Simulation summary

Q: What does r2SCAN give for Sr2Ni5Ge3 (R-3m)?
A: The modulus of rigidity is 35 GPa and the tensile modulus is 93 GPa.